Computed values

1. grain-boundary diffusion of O along the (10-11)[1-210] symmetric tilt boundary of hcp Ti: PBEsol (remark: the same calculation in r2SCAN missed its lab check) segregation energy from its most stable site in bulk Ti (negative if bound) -0.05 eV